DFT results

Compound  Symmetry  System  Theory  Remark  Result
amorphous mixed oxide of indium, gallium and zinc in the atomic proportions 1:3:2  -  O atom (bonded to 2 In, 1 Ga and 1 Zn; 3.16 Å from the defect) at interstitial H (charge -1; as H on metal; nearest metals In at 1.7 Å, Zn at 1.9 Å, Ga at 2.3 Å, Ga at 2.9 Å and In at 3.3 Å)  DFT (r2SCAN)  not checked against measurements; a learned potential made the glass; usually not the lowest form at this charge; without the cell's charged background, about 0.2 eV higher per unit of positive charge; with the core hole its sign may differ  initial-state O 1s binding-energy shift (relative to its element's mean in the defect-free film) -0.72 eV; initial-state O 1s binding-energy shift (relative to the same atom without the defect) -0.60 eV
CH2C(C)O* → CHC(C)O* + H* on Rh(211)  -  -  non-spin-polarized r2SCAN+rVV10//rev-vdW-DF2 in VASP  the same calculation in rev-vdW-DF2 missed its lab check; these minima needn't be the lowest  forward barrier from the local minimum just before the transition state 0.262 eV; reverse barrier from the local minimum just after the transition state 0.685 eV
OH-containing amorphous SiO2 (OH/Si molar ratio 1/6, cell composition Si36O75H6)  -  reaction Si-O + H2O → Si-OH + H-O of one molecule with one Si-O bond, a single typical 1.62 Å bond between the attacked Si (bound to 4 O) and the leaving O (bound to 2 Si, bond angle 131°)  rev-vdW-DF2 on r2SCAN+rVV10 geometries  the same calculation in r2SCAN+rVV10 missed its lab check on reaction energies; the glass is a bond-switching model  reaction energy (from the free gas and the empty glass, negative if favourable) 0.42 eV
gas-phase reaction [Ga(NMe2)]2 → 2 Ga(NMe2)  -  -  ωB97M(2)//PBE0-D3(BJ)  not checked against measurements  dissociation enthalpy at 298 K 85.0 kJ/mol
amorphous InGaZnO4 (cooled at 270 K/ps)  -  Ga atom (neighbours O at 1.84, 1.86, 2.01 and 2.13 Å; H at 1.65 Å; nearest metal Zn at 3.00 Å; 1.65 Å from the defect) at an O vacancy holding two H (charge +2; as one H on metal and a hydroxyl; the missing O was bonded to 2 In, 1 Ga and 1 Zn; nearest metals Ga at 1.7 Å, Zn at 2.2 Å, In at 2.3 Å, In at 2.3 Å and In at 3.7 Å)  r2SCAN ΔSCF  not checked against measurements; a learned potential made the glass; without the cell's charged background, about 0.2 eV higher per unit of positive charge  core-level Ga 2p binding-energy shift (relative to its element's mean in the defect-free film) 0.58 eV
t-BaTiO3(001) (space group P4mm) between TiC(001) electrodes in short circuit  -  16 cation planes thick, ending in TiO2 below and BaO above, rock-salt TiC strained to fit the film, abrupt single-domain model, polarized toward the top interface, planes counted from the interface that the polarization points away from  r2SCAN+rVV10  not checked against measurements; the electrode is strained by up to 8.2%  out-of-plane polar cation-anion offset in cation plane 13 0.12 Å; out-of-plane polar cation-anion offset in cation plane 14 0.10 Å; out-of-plane polar cation-anion offset in cation plane 15 0.12 Å; out-of-plane polar cation-anion offset in cation plane 16 0.10 Å
bare Mo(110)  -  reaction SiH2(NEt2)2 → SiH(NEt2)2* + H* (SiH2(NEt2)2 = bis(diethylamino)silane) at a full inhibitor layer of aniline (bound by aniline → C6H6N* + ½ H2; 2.6 per nm²), less one molecule per cell,, 1.54 nm² cell  rev-vdW-DF2//r2SCAN+rVV10  not checked against measurements  transition-state energy (relative to the separated reactants) -2.38 eV; activation barrier (from the adsorbed state) 0.19 eV; reaction energy (from the separated reactants to the adsorbed products) -2.65 eV
amorphous mixed oxide of indium, gallium and zinc in the atomic proportions 1:1:4  -  11 O atoms (those within 4 Å of the defect) at an O vacancy holding one H (charge -1; as H on metal; the missing O was bonded to 1 In and 2 Zn; nearest metals Zn at 1.9 Å, Zn at 1.9 Å, In at 2.5 Å, Zn at 3.0 Å and Ga at 3.1 Å)  DFT (r2SCAN)  not checked against measurements; a learned potential made the glass; metals trap two of the electrons, and in HSE06 such forms are almost never as stable as charge +1; includes a lasting rearrangement of the glass; without the cell's charged background, about 0.2 eV higher per unit of positive charge  mean initial-state O 1s binding-energy shift (relative to the same atoms without the defect) -0.18 eV
Al in place of one Ru atom in the top plane of the Ru(10-10) surface  -  -  r2SCAN+rVV10 on rescaled rev-vdW-DF2 geometries  the same calculation in rev-vdW-DF2 missed its lab check on pure metals  substitution energy (Al taken from solid Al, Ru returned to solid Ru) -1.96 eV; segregation energy (from the like site 4.6 Å deep, negative if this site is favored) -1.29 eV
monoclinic hafnium dioxide  P21/c  B(Hf), charge state -1  DFT (r2SCAN)  -  Bader charge of O (mean over 3 atoms 1.6 Å from the defect's centre) -1.48 e; Bader charge of O (one atom 2.7 Å from the defect's centre) -1.30 e; Bader charge of O (mean over 3 atoms 2.8 Å from the defect's centre) -1.28 e; Bader charge of Hf (one atom 3.0 Å from the defect's centre) 2.61 e; Bader charge of O (one atom 3.2 Å from the defect's centre) -1.36 e; Bader charge of Hf (mean over 2 atoms 3.3 Å from the defect's centre) 2.66 e
hafnium substituting for a single rhodium atom 3.3 Å beneath the silicon-terminated (011) surface of RhSi in the MnP structure  -  unit cell with b < a < c  rev-vdW-DF2  this method missed its lab check on pure metals  substitution energy (Hf taken from solid Hf, Rh returned to solid Rh) 1.09 eV
wurtzite ZnO alloyed with Be at 41.7% of the cation sites  -  zero pressure, single Zn28Be20O48 SQS realization, lowest switching path found with all atoms free to move independently, 48 f.u.  r2SCAN+rVV10  not checked against measurements  switching barrier 53.4 meV per formula unit
indium–rhenium neutral-atom pair in isolation  -  head-on impact, CM-frame energies, lowest electronic state obtained  scalar-relativistic CCSD(T)  not checked against measurements; lacks spin-orbit coupling, which matters here  distance of closest approach (at 1 eV) 2.203 Å; distance of closest approach (at 3 eV) 2.037 Å; distance of closest approach (at 10 eV) 1.799 Å; distance of closest approach (at 30 eV) 1.544 Å; distance of closest approach (at 100 eV) 1.245 Å
rearranged OH-terminated amorphous Al2O3 with 3.6 OH/nm² replaced by Br  -  reaction OH(surface) + HBr(g) → Br(surface) + H2O(g), A = 1.11 nm² per surface cell  RPBE//r2SCAN+rVV10  not checked against measurements; a rebuilt layer, which a real surface needn't reach; one patch of a glass that a learned potential made  mean reaction energy (from zero up to this coverage) -0.13 eV; mean reaction energy (from 1.8 per nm² up to this coverage) -0.24 eV
diamond cubic elemental silicon  Fd-3m  nearest-neighbor Zn(Si)–O(i) pair, charge -1, spin 1/2, about Cs symmetry, nucleus: Si with 4 Si at 2.36 to 2.37 Å, 3.87 Å from the atom with the most spin, mean of 2 alike  hybrid DFT (HSE06)  the isotropic part lacks core polarization  principal ²⁹Si hyperfine value (smallest in size) -18.0 MHz; principal ²⁹Si hyperfine value (middle in size) -18.4 MHz; principal ²⁹Si hyperfine value (largest in size) -28.1 MHz
the reaction TiCl4* → TiCl3* + Cl* on Si-terminated C54-TiSi2(111) precovered with 17.6 Ti per nm²  -  1.36 nm² cell  r2SCAN+rVV10//rev-vdW-DF2  the same calculation in rev-vdW-DF2 missed its lab check on clean surfaces' barriers; the program warned about an electronic state  energy of the transition state relative to the gas-phase reactant -5.91 eV; energy of the transition state less that on the clean surface, both relative to the gas -5.38 eV
α-cristobalite SiO2(101) with 4.9 single silanols per nm²  -  gain peak (mostly the antisymmetric deformation of CH3 bonded to N) in the infrared difference spectrum (after less before, reacting groups only, field normal to the surface, 20 cm-1 line width) of the step O-H* + HfCp(NMe2)3 → O-Hf(C5H5)(NMe2)2* + HNMe2, 1.6 nm² cell  r2SCAN+rVV10  not checked against measurements; the product may have lower forms  infrared intensity gained (per cell, as that of one line of the same height) 8.8 km/mol
D03 LaMg3  -  r2SCAN-optimized geometry  LAK + Boltzmann transport with a constant relaxation time  the same calculation in r2SCAN missed its lab check on Hall coefficients for a constant mean free path  ordinary weak-field Hall coefficient at 295 K (negative if electron-like) -2.93 ×10⁻¹⁰ m³/C
gaseous SiF4  -  10 Pa mixed with 100 Pa of N2  unimolecular rate theory on r2SCAN-D4//PBE0-D3(BJ)  the same calculation in ωB97M-V missed its lab check on main-group rates  log10 of an upper bound on the total one-step unimolecular decomposition rate in s⁻¹ (100 °C) -75.0; log10 of an upper bound on the total one-step unimolecular decomposition rate in s⁻¹ (200 °C) -55.6; log10 of an upper bound on the total one-step unimolecular decomposition rate in s⁻¹ (300 °C) -43.1; log10 of an upper bound on the total one-step unimolecular decomposition rate in s⁻¹ (400 °C) -34.4
gold dialuminide  Fm-3m  oxygen trapped by the gold vacancy, O in 3-fold Al coordination  RPBE on rescaled r2SCAN geometries  not checked against measurements  binding energy of interstitial O to the vacancy (positive if they attract, without zero-point energy) 1.72 eV; binding energy of interstitial O to the vacancy (positive if they attract, with zero-point energy from r2SCAN) 1.72 eV
aqueous reaction with reactants HF and SiH(OH)2(SiH3) and products SiF(OH)2(SiH3) and H2  -  non-ionized species at 1 mol·L⁻¹ in pure water, solvent not modeled explicitly  ωB97M-V/C-PCM//B3LYP-D4  checked against only a few measurements  Gibbs energy of reaction at 25 °C -131.7 kJ/mol
gas-phase dissociative electron attachment e⁻ + SiI(NMe2) → Si(NMe2)⁻ + I  -  -  B2GP-PLYP-D3(BJ)//ωB97X-D3(BJ)  not checked against measurements; a ground state's spin is unsure  thermochemical threshold energy at 0 K 2.94 eV
P2 adsorbed on the Al/Co termination of CoAl(110)  -  -  rev-vdW-DF2  -  shortest bond from adsorbate P to surface Al 2.38 Å; shortest bond from adsorbate P to surface Co 2.18 Å; P-P bond length within the adsorbate 2.32 Å
bond scission of adsorbed CH2NH that gives CH2* and NH* on the Si-terminated (111) surface of NiSi2  -  -  harmonic transition-state theory on optB88-vdW//rev-vdW-DF2  the same calculation in rev-vdW-DF2 missed its lab check on barriers  log10 of the forward rate constant in s⁻¹ (200 °C) -2.3; log10 of the forward rate constant in s⁻¹ (300 °C) 0.4; log10 of the forward rate constant in s⁻¹ (400 °C) 2.3; log10 of the backward rate constant in s⁻¹ (300 °C, per site at unit coverages) 3.8; log10 of the reaction probability per collision from the gas (300 °C) -4.9
amorphous mixed oxide of indium, gallium and zinc in the atomic proportions 5:1:6  -  O atom (bonded to 1 In, 1 Ga and 1 Zn; to 2 In, 1 Ga and 1 Zn without the defect; 2.53 Å from the defect) at an O vacancy (charge 0; the missing O was bonded to 2 In and 1 Ga; nearest metals Ga at 1.5 Å, In at 1.8 Å, Zn at 3.2 Å, In at 3.3 Å and Zn at 3.4 Å)  HSE06 on r2SCAN geometries  such values missed their lab check; a learned potential made the glass; includes a lasting rearrangement of the glass  quadrupole coupling C_Q of ¹⁷O 4.84 MHz
metathesis reaction BCl3 + Si2H6 → BHCl2 + SiH3SiH2Cl in the gas phase  -  -  transition-state theory with Eckart tunneling on ωB97M-V//ωB97X-D3(BJ)  not checked against measurements  log10 of the reaction probability per collision (100 °C, high-pressure limit) -17.9; log10 of the reaction probability per collision (200 °C, high-pressure limit) -15.1; log10 of the reaction probability per collision (300 °C, high-pressure limit) -13.3; log10 of the reaction probability per collision (400 °C, high-pressure limit) -12.0
the gas-phase reaction AsH2(tBu) → AsH2 + tBu  -  -  PBE0-D3(BJ)  -  As-C distance to the leaving ligand in the reactant 1.999 Å; total Wiberg-Mayer bond order to the leaving ligand 0.93; relaxed force constant of the bond that breaks 210 N/m; Bader charge on the leaving ligand in the reactant -0.21 e; electronic dissociation energy to unrelaxed fragments 272 kJ/mol
GaN (P63mc) with Te on 1.39% of the N sites (6.1×10²⁰ cm⁻³)  -  periodic array of neutral dopants, at the undoped r2SCAN lattice, no spin-orbit coupling  TASK on r2SCAN geometries  the same calculation in HSE06 missed its lab check  calculated change in the band gap (undoped host with as many electrons in jellium) -0.024 eV; rise of the absorption edge (undoped host with as many electrons in jellium) 1.050 eV; optical effective mass (undoped host with as many electrons in jellium) 0.362 m_e; unscreened plasma energy (undoped host with as many electrons in jellium) 1.53 eV
β-Si3N4(0001) surface terminated with 6.0 NH2 and 6.0 NH per nm²  -  band of the N-H stretch of hydrogen-bonded NH2 bonded to Si (one mode per cell) at the reacting site after the step N-H* + Hf(NEtMe)4 → N-Hf(NEtMe)3* + HNEtMe, A_cell = 1.5 nm²  r2SCAN+rVV10  not checked against measurements; the product may have lower forms  infrared intensity (per cell, field normal to the surface) 75 km/mol
CH3O* → CH3* + O* on N/Ti-terminated TiN(100)  -  -  harmonic transition-state theory on r2SCAN+rVV10//rev-vdW-DF2  the same calculation in rev-vdW-DF2 missed its lab check on barriers; a structure isn't fully relaxed  log10 of the forward rate constant in s⁻¹ (200 °C) -7.4; log10 of the forward rate constant in s⁻¹ (300 °C) -3.8; log10 of the forward rate constant in s⁻¹ (400 °C) -1.2; log10 of the backward rate constant in s⁻¹ (300 °C, per site at unit coverages) -6.6
the aqueous cleavage of the Si-O bond of Si(OH)3-OPO(OH)2 (a cluster model of phosphosilicate glass) by water  -  3 further explicit waters, in pure water, associative path  r2SCAN-D4/SMD//B3LYP-D4  this method missed its lab check  Gibbs energy of the reactant complex relative to the separated reactants (25 °C) -28.3 kJ/mol; Gibbs energy of the first intermediate relative to the separated reactants (adduct, 25 °C) 9.3 kJ/mol; Gibbs energy of the second transition state relative to the separated reactants (H transfer, 25 °C) 15.5 kJ/mol; Gibbs energy of the second intermediate relative to the separated reactants (adduct, 25 °C) 7.2 kJ/mol; Gibbs energy of the third transition state relative to the separated reactants (Si-O breaks, 25 °C) 10.1 kJ/mol; Gibbs energy of the product complex relative to the separated reactants (25 °C) -28.5 kJ/mol
reaction Ti(CH3)Cl3(g) + 13/2 [AlH(CH3)2]2(g) → Al3Ti(s) + 7 Al(CH3)3(g) + 3 Al(CH3)2Cl(g) + 13/2 H2(g)  -  -  CCSD(T) with measured sublimation enthalpies and rev-vdW-DF2's formation energy of the solid  -  reaction enthalpy at 298 K 2.00 eV